compound, system, functional, remark, result
bare anatase TiO2(101), "etch step *TiF2 + HF(g) → *TiF2-F + H (on 1 O) (HF splitting its H-F bond; once the site has reacted with 2 HF), 1.16 nm² cell", ωB97M-V//r2SCAN+rVV10, not checked against measurements; other bonds change too, reaction energy of the same dissociation from separated reactants to the lowest-energy product found (bonding may differ from the equation) -1.27 eV
amorphous InGaZnO4 with a surface OH concentration of 6.9 × 10¹⁴ cm⁻², "etch step HBr(g) → Br (held as an anion, near the surface but with no covalent bond to it) + H (on 1 O) (HBr splitting its H-Br bond, starting over Ga and O), 1.16 nm² cell", HSE06-D3(BJ)//r2SCAN+rVV10, "not checked against measurements; one patch of a glass that a learned potential made; other bonds change too; the surface is metastable, as it has a lower form", reaction energy of the same dissociation from separated reactants to the lowest-energy product found (bonding may differ from the equation) -2.07 eV
"fluorinated monoclinic ZrO2(-111), with 18.0 F per nm²", "etch step *ZrF5 + HF(g) → *ZrF5-F + H (on 1 O) (HF splitting its H-F bond), 1.33 nm² cell", RPBE//r2SCAN+rVV10, "not checked against measurements; other bonds change too; the surface is metastable, as it has a lower form", "energy of the same dissociation (from the separated reactants to its lowest product found, which may be bonded otherwise than in the equation) 0.92 eV"